{"formula": "SrTe3O8", "sg": "P42/m, no. 84", "xc": "GW (G0W0@r2SCAN)", "theoretical bandgap [eV]": 4.30}
{"formula": "Tb5Zr3Ni16As12", "sg": "P-62m, no. 189", "xc": "r2SCAN", "remark": "4f levels left out", "theoretical bandgap [eV]": 0.00}
{"formula": "Na3CoF6", "sg": "P21/c, no. 14", "xc": "HSE06", "theoretical bandgap [eV]": 4.17}
{"formula": "MgMn2S4", "sg": "P2/m, no. 10", "xc": "r2SCAN", "theoretical bandgap [eV]": 0.80}
{"formula": "MgMo2O7", "sg": "P21, no. 4", "xc": "HSE06", "theoretical bandgap [eV]": 5.13}
{"formula": "Mg4ScNb3N8", "sg": "R-3m", "xc": "r2SCAN", "theoretical bandgap [eV]": 0.00}
{"formula": "Na4ZnTeO6", "sg": "C2, no. 5", "xc": "HSE06", "theoretical bandgap [eV]": 4.05}
{"formula": "BaSr3Pu2N6", "sg": "C2/m", "xc": "HSE06", "theoretical bandgap [eV]": 1.53}
{"formula": "LaCu7O12", "sg": "Im-3, no. 204", "xc": "HSE06", "theoretical bandgap [eV]": 1.78}
{"formula": "Fr2KZrOF5", "sg": "I4mm", "xc": "HSE06", "theoretical bandgap [eV]": 6.21}
{"formula": "Rb3NaAu2Sb2", "sg": "Pm, no. 6", "xc": "HSE06", "theoretical bandgap [eV]": 1.27}
{"formula": "BeB2H6", "sg": "Ibam, no. 72", "xc": "HSE06", "theoretical bandgap [eV]": 6.51}
{"formula": "PbY2CdO6", "sg": "R3, no. 146", "xc": "HSE06", "theoretical bandgap [eV]": 2.82}
{"formula": "Ba5Sb2AsO", "sg": "Cmc21, no. 36", "xc": "HSE06", "theoretical bandgap [eV]": 0.57}
{"formula": "orthorhombic C2Cl6", "xc": "r2SCAN+rVV10", "theoretical bandgap [eV]": 4.83}
{"formula": "KTl3In2Cl6", "sg": "C2/m, no. 12", "xc": "HSE06", "theoretical bandgap [eV]": 2.85}